Calculated properties

YTi₂Ge₂ in I4/mmm
functional: r2SCAN
Curie Weiss temperature: 241 K

Mn₃TiO₆ in P1
functional: r2SCAN
Curie Weiss temperature: 20 K

EuB₂Se₄ in I422
functional: r2SCAN+U
Curie Weiss temperature: -3.4 K

MnSbO in P4/nmm
functional: r2SCAN
Curie Weiss temperature: 81 K
fastest magnon speed: 16 km/s